NbAsSe₅ (P2₁/m) was studied in HSE06+D3(BJ), where its theoretical bandgap energy equals 0.00 eV.